DFT results

Q: What does LDA give for VNbCSi (space group R3m) (at the lattice parameters of TiNbCSi)?
A: The mean density of states in a window of roughly ±0.2 eV centred on E_F is 0.933 states/eV per atom and the average band velocity magnitude at E_F is 3.368 10⁵ m/s.

Q: What does PBE give for HfTi2GeO8 (space group Pmmm)?
A: The density is 5.979 g/cm³, the ⟨d_NN⟩ is 1.960 Å, the cell parameter a is 3.026 Å, the lattice parameter b is 6.570 Å, the length of lattice vector c is 6.633 Å and the avg. NN distance at the Ge site (6 neighbors) is 1.952 Å.

Task: estimate the CHGNet 0.3.0 (machine-learned potential) result for ordered Mg0.5Cd0.25Zn0.25O (space group C2/m) (+2% biaxial strain parallel to (100)).
Answer: volume per atom 11 Å³ per atom

Task: estimate the r2SCAN result for a sheet of Sc2Te3.
Answer: m_h* (harmonic average over directions) 0.198 m_0

Q: What does LDA give for SiC (space group Pmma)?
A: The lowest optical phonon frequency at Γ (imaginary shown as negative) is 277.0 cm⁻¹.

Task: estimate the PBE result for Fe2Co3Ni (space group Cm).
Answer: ΔE_f 0.0 eV per atom

Task: estimate the r2SCAN result for SmPd2Ga2 (space group I4/mmm) (-0.8% uniaxial strain parallel to [100]) (remark: doubtful: the cells may be in different spin or electronic states, so their differences needn't come from the stated change).
Answer: mean density of states in a window of roughly ±0.2 eV centred on E_F 1.081 states/eV per atom, spin polarisation near the Fermi level 46.55 % and largest local spin magnetic moment μ_spin 5.356 μB

Q: What does r2SCAN give for a 2D sheet of Ga2Te3 (at the lattice parameters of In2Te3)?
A: The mean density of states in a window of roughly ±0.2 eV centred on E_F is 0.620 states/eV per atom.